Y2Mg2Fe (space group I4/mmm) by r2SCAN → Curie Weiss temperature 717 K, fastest magnon speed 20 km/s, slowest magnon speed 14 km/s
Fe₂P₂O₇ (space group P1̄) by r2SCAN+U → Neel temperature 12 K
MgIr2O6 (space group P42/mnm), 193Ir Mössbauer spectrum by r2SCAN → quadrupole splitting (Ir) -3.30 mm/s, field gradient Vzz (Ir) -18.9 ×10²¹ V/m², field gradient's asymmetry (Ir) 0.92
Sr2Al6O11 (space group Pnnm), holes by HSE06 + spin-orbit coupling (remark: The holes are so heavy that they may hop rather than move in bands, which the calculation assumes) → Seebeck coefficient at 300 K (doping 1e+18 per cm³) 697 μV/K, Seebeck coefficient at 300 K (doping 1e+19 per cm³) 498 μV/K, Seebeck coefficient at 300 K (doping 1e+20 per cm³) 298 μV/K, Seebeck coefficient at 300 K (doping 1e+21 per cm³) 76 μV/K
MnNiPdAu (space group I4̄m2) by r2SCAN → field gradient Vzz (Au) 5.24 ×10²¹ V/m², field gradient's asymmetry (Au) 0.00, quadrupole coupling size (Au) 69.4 MHz, highest NQR line (Au) 34.7 MHz
MgAu₂Zn₄ (space group P4₂/mnm), 197Au Mössbauer spectrum by r2SCAN → quadrupole splitting (Au) 2.84 mm/s, field gradient Vzz (Au) 26.7 ×10²¹ V/m², field gradient's asymmetry (Au) 0.06
BaZnP₂O₇ (space group P1̄), Baᵢ, in the growth regime where the defect forms most readily by r2SCAN with HSE06 band edges (remark: further charges may be stable) → formation energy with Fermi level in mid gap 5.29 eV
Zr₂WCo₃ (space group R3̄m) by r2SCAN + spin-orbit coupling → orbital moments (spins along c, Zr) -0.005 μB, orbital moments (spins along a, Zr) 0.004 μB
Mg2Ir2AgZn5 (space group P4/mbm) by r2SCAN → field gradient Vzz (Ir) -10.7 ×10²¹ V/m², field gradient's asymmetry (Ir) 0.37
MgTi₄GaC₂ (space group P6̄m2) by r2SCAN → electrons outside the atoms per formula unit 0.07
Y₂Ir₃Al (space group R3̄m) by r2SCAN → field gradient Vzz (Ir) -29.9 ×10²¹ V/m², field gradient's asymmetry (Ir) 0.98, quadrupole coupling size (Ir) 589 MHz, highest NQR line (Ir) 338 MHz
Mo5Mn (space group Cmmm) by r2SCAN + spin-orbit coupling → orbital moments (spins along a, Mn) 0.027 μB, orbital moments (spins along b, Mn) 0.022 μB
chalcopyrite AgAlS2 (space group I-42d), neutral Al vacancy, Al-rich by r2SCAN (remark: ends as Ag on Al's site beside a vacancy of Ag) → defect formation energy 5.91 eV
Nb₂TeS₃ (space group Pm) by r2SCAN+rVV10 → rms displacement along one axis at 0 K (Nb) 0.037 Å, rms displacement along one axis at 0 K (Te) 0.036 Å, rms displacement along one axis at 0 K (S) 0.048 Å
KHgAlBr₄ (space group Imma) by r2SCAN+rVV10 → quadrupole coupling size (Hg) 27.7 MHz, highest NQR line (Hg) 15.0 MHz
Sc₂Pt₉Au (space group P4/mmm), 197Au Mössbauer spectrum by r2SCAN → quadrupole splitting (Au) 0.36 mm/s, field gradient Vzz (Au) 3.39 ×10²¹ V/m², field gradient's asymmetry (Au) 0.00
BaCaP₄O₁₂ (space group P2₁/c), at 300 kelvin by r2SCAN → median speed (heat carriers along the best direction) 1.4 km/s, median lifetime (heat carriers along the best direction) 4.4 ps
Ba₃Sb₂O (space group Pbam), Cl(O), in the growth regime where the defect forms most readily by r2SCAN+rVV10 with HSE06 band edges (remark: further charges may be stable) → formation energy with Fermi level at valence band top (charge +1) -0.35 eV
MnFeNi₆ (space group P4/mmm) by r2SCAN + spin-orbit coupling → magnetic anisotropy constant -0.072 MJ/m³, magnetic anisotropy energy -0.0050 meV per magnetic atom
MnGe₂O₆ (space group P4₂/mnm) by r2SCAN + spin-orbit coupling → orbital moments (spins along c, Mn) -0.014 μB, orbital moments (spins along a, Mn) -0.015 μB
Rb₄CuAuAs₂ (space group C2/m), 197Au Mössbauer spectrum by r2SCAN+rVV10 → quadrupole splitting (Au) -5.62 mm/s, field gradient Vzz (Au) -53.0 ×10²¹ V/m², field gradient's asymmetry (Au) 0.04
Ba2RuAuN (space group P4/mmm) by r2SCAN+rVV10 → field gradient Vzz (Au) 2.56 ×10²¹ V/m², field gradient's asymmetry (Au) 0.00, quadrupole coupling size (Au) 33.8 MHz, highest NQR line (Au) 16.9 MHz
MnPd₁₅Sn₄ (space group P4/mmm) by r2SCAN + spin-orbit coupling → magnetic anisotropy constant -0.014 MJ/m³, magnetic anisotropy energy -0.028 meV per magnetic atom
Li₂EuSiO₄ (space group P3₁21) by r2SCAN+U → Curie temperature 2.3 K, mean field temperature 3.1 K, Curie Weiss temperature 3.1 K, magnon bandwidth 0.37 meV, spin wave stiffness 0.86 meV Å², exchange stiffness 0.03 pJ/m
MoPd₁₂Ga₃ (space group P4/mmm) by r2SCAN + spin-orbit coupling → orbital moments (spins along c, Mo) -0.001 μB, orbital moments (spins along a, Mo) -0.003 μB
ThOs4As12 (space group Im-3), at 300 K by r2SCAN → frequency below which heat is carried in 100 nm grains (50%) 85 cm-1, frequency below which heat is carried in 100 nm grains (90%) 219 cm-1
FeRh₄PdGa₂ (space group P4/mmm) by r2SCAN + spin-orbit coupling → orbital moments (spins along c, Fe) 0.058 μB, orbital moments (spins along c, Rh) 0.029 μB, orbital moments (spins along a, Fe) 0.056 μB, orbital moments (spins along a, Rh) 0.036 μB, orbital moments (spins along a, Pd) 0.028 μB
CaP₂N₄ (space group Cc) by r2SCAN → rms displacement at 298 K (Ca, a) 0.076 Å, rms displacement at 298 K (Ca, b) 0.102 Å, rms displacement at 298 K (Ca, c) 0.093 Å, rms displacement at 298 K (P, a) 0.058 Å, rms displacement at 298 K (P, b) 0.059 Å, rms displacement at 298 K (P, c) 0.056 Å
P-4m2 InGaP2(001) [zincblende (100)] on F-43m GaP(100), fit 2 by r2SCAN+rVV10 with HSE06 band edges (remark: not checked against measurements) → valence offset (film less substrate) 0.13 eV
half-Heusler ScAuSn, Au(Sc) by DD-RSH-CAM → transition level above valence band (0/-1) 0.03 eV, transition level below conduction band (0/-1) 0.09 eV, transition level above valence band (-1/-2) 0.11 eV, transition level below conduction band (-1/-2) 0.01 eV
ZrIr₂Zn (space group P4/mmm) by r2SCAN → field gradient Vzz (Ir) 22.7 ×10²¹ V/m², field gradient's asymmetry (Ir) 0.18
Pt2ZnIn (space group P4/mmm) by r2SCAN → field gradient Vzz (Pt) 8.08 ×10²¹ V/m², field gradient's asymmetry (Pt) 0.00